Simulation summary

When a sheet of SbBO3 in P-1 (N = 4 layers) is calculated with DFT (LDA), the conduction band minimum below the vacuum level is 3.08 eV.
We ran DFT-PBEsol on ZnHfO3 in Pnma and found that its cell volume per atom is 11.1 Å^3/atom.